B2GP-PLYP-D3(BJ)//ωB97X-D3(BJ) run on gas-phase ion-pair formation e⁻ + GeCl(OEt) → GeCl⁻ + OEt⁺ (rearranged) + e⁻ (remark: not checked against measurements) finished: thermochemical threshold at 0 K = 9.04 eV
ωB97M-V//ωB97X-D3(BJ) run on gas-phase dissociative ionization e⁻ + InMe(OSiH3) → In(OSiH3) + CH3⁺ + 2 e⁻ (remark: not checked against measurements) finished: thermochemical threshold at 0 K = 10.29 eV
CCSD(T)//ωB97X-D3(BJ) run on CN⁻ + CN channel of DEA to gaseous C2N2, parent molecule: cyanogen (remark: not checked against measurements) finished: thermochemical threshold at 0 K = 1.98 eV
ωB97M-V//ωB97X-D3(BJ) run on gas-phase ion-pair formation e⁻ + Ti(iPr)(OMe)3 → Ti(OMe)3⁺ + iPr⁻ + e⁻ (remark: not checked against measurements) finished: thermochemical threshold at 0 K = 9.07 eV
PBE0-D3(BJ)//ωB97X-D3(BJ) run on gas-phase dissociative electron attachment e⁻ + TiMeCl2 → TiMeCl⁻ + Cl (remark: not checked against measurements; a ground state's spin is unsure) finished: thermochemical threshold at 0 K = 3.97 eV
r2SCAN-D4//ωB97X-D3(BJ) run on Ru(CO)3 + I⁺ + 2e⁻ channel in the electron ionization of gas-phase RuI(CO)3 (remark: not checked against measurements; includes a large, rough spin-orbit shift) finished: thermochemical threshold at 0 K = 12.86 eV
ωB97M-V//ωB97X-D3(BJ) run on gas-phase dissociative ionization e⁻ + InMe2(GeH3) → InMe(GeH3) + CH3⁺ + 2 e⁻ (remark: not checked against measurements) finished: thermochemical threshold at 0 K = 12.43 eV
PBE0-D3(BJ)//ωB97X-D3(BJ) run on gas-phase ion-pair formation e⁻ + Zr(CH2Ph)Cl3 → Zr(CH2Ph)Cl2⁺ (rearranged) + Cl⁻ + e⁻ (remark: not checked against measurements) finished: thermochemical threshold at 0 K = 7.11 eV
r2SCAN-D4//ωB97X-D3(BJ) run on gas-phase dissociative electron attachment e⁻ + BMe(NMe2) → B(NMe2) + CH3⁻ (remark: not checked against measurements) finished: thermochemical threshold at 0 K = 3.22 eV
PBE0-D3(BJ)//ωB97X-D3(BJ) run on Zr(OH)2 + Cl⁺ + 2e⁻ channel in the electron ionization of gas-phase ZrCl(OH)2 (remark: not checked against measurements; a ground state's spin is unsure) finished: thermochemical threshold at 0 K = 18.38 eV
B2GP-PLYP-D3(BJ)//ωB97X-D3(BJ) run on gas-phase DI channel e⁻ + RhClBr2 → 2e⁻ + RhClBr⁺ + Br (remark: not checked against measurements; a ground state's spin is unsure; spin-contaminated) finished: thermochemical threshold at 0 K = 11.78 eV
ωB97M-V//ωB97X-D3(BJ) run on the gas-phase dissociative ionization e⁻ + RuI(CO) → Ru(CO) + I⁺ + 2 e⁻ (remark: not checked against measurements; includes a large, rough spin-orbit shift; a ground state's spin is unsure) finished: thermochemical threshold at 0 K = 12.71 eV